Within r2SCAN+rVV10, amorphous Si-Mg-O-N (cation ratio Si:Mg = 69:31, N/(N+O) = 0.39) (remark: a learned potential made the glass) is found to have a material density of 2.766 g/cm^3, a tensile modulus of 131.390 GPa, an average cation CN of 4.243, a mean bond length of 1.817 angstrom and an energy of formation ΔEf of -2.197 eV atom⁻¹.
amorphous Ge38Si25Te29Se8 was studied in r2SCAN (remark: a learned potential made the glass), where its ε(0) equals 15.939.
Within r2SCAN+rVV10, amorphous Ti84Pb8W8 oxide (remark: a learned potential made the glass; this method failed its lab check; its conductivities tend to be low) is found to have a kAF (T = 300 K) of 0.983 W m-1 K-1 and a thermal diffusivity α at 300 K of 0.388 mm²/s.
amorphous HfNbAlOx (Hf:Nb:Al = 57:31:12) was studied in r2SCAN with HSE06's shift (remark: a learned potential made the glass), where its computed Eg (Tauc) equals 4.429 eV and its refractive index at 633 nm equals 2.102.
amorphous Si–N–O–H (58 at.% Si, 15 at.% N, 10 at.% O and 17 at.% H, ρ = 2.235 g/cm³) was studied in r2SCAN+rVV10 (remark: a learned potential made the glass), where its harmonic specific heat at 100 K equals 0.277 J g⁻¹ K⁻¹, its harmonic specific heat at 150 K equals 0.445 J g⁻¹ K⁻¹, its harmonic specific heat at 200 K equals 0.584 J g⁻¹ K⁻¹, its harmonic specific heat at 250 K equals 0.694 J g⁻¹ K⁻¹, its harmonic specific heat at 300 K equals 0.781 J g⁻¹ K⁻¹ and its harmonic specific heat at 400 K equals 0.904 J g⁻¹ K⁻¹.
Within r2SCAN+rVV10, amorphous tantalum aluminum oxide (Al/(Ta+Al) = 0.18) (remark: a learned potential made the glass) is found to have an average Born dynamical charge of aluminum of 3.34 e, an average Born dynamical charge of oxygen of -2.38 e and an average Born dynamical charge of tantalum of 5.99 e.
Within r2SCAN, amorphous TaTiBaOx (Ta:Ti:Ba = 71:23:6) (remark: a learned potential made the glass) is found to have an ε(0) of 18.529.
amorphous Si-Ba-B-O-N (cation ratio Si:Ba:B = 57:27:16, N/(N+O) = 0.55) was studied in r2SCAN with HSE06's shift (remark: a learned potential made the glass), where its computed Eg (Tauc) equals 4.621 eV and its refractive index at 633 nm equals 1.817.
Within r2SCAN, amorphous La81Al14Hf5 oxynitride with 5% N (remark: a learned potential made the glass) is found to have an ε(0) of 25.434.
Within r2SCAN, Zr–Si glass (66 at.% Zr and 34 at.% Si) (remark: a learned potential made the glass) is found to have a DC electrical resistivity at 300 K in the Kubo–Greenwood formalism of 202 micro-ohm cm.
Within r2SCAN+rVV10, amorphous Hf60Al20Zr20 oxide (remark: a learned potential made the glass) is found to have a Cahill-Pohl minimum thermal conductivity at 300 K of 1.0 W m-1 K-1, a Cahill–Pohl κ_min in the high-temperature limit of 1.2 W m-1 K-1, a longitudinal sound speed cL of 5.35 km s⁻¹ and a transverse sound velocity of 2.73 km s⁻¹.
amorphous Si95Al5 oxynitride with 52% N was studied in r2SCAN+rVV10 (remark: a learned potential made the glass), where its electronic dielectric constant equals 3.20 and its static permittivity εs equals 6.42.